Computed values

clean α-Al2O3(0001) slab, surface Al atom (bonded to 5 O; 0.7 Å below the adsorbate-free surface's top heavy atom) beside reacted SiH2 (split into Si (on O) and 2 × H (on Al)), coverage 0.73 × 10¹⁴ cm⁻² | HSE06 ΔSCF on r²SCAN+rVV10 geometries (remark: its lab check passed, but had no case like this; its calibration, in a metal, may not carry over; other products may be lower) | core-level Al 2p3/2 binding energy (from the vacuum level of the adsorbate-free surface, calibrated to one measured line) 78.68 eV